First-principles data

Σ35 (513)[11-2] symmetric tilt grain boundary in fcc Al by DFT (r2SCAN) (remark: this method missed its lab check) => grain boundary energy 0.581 J/m², excess volume per area 0.39 Å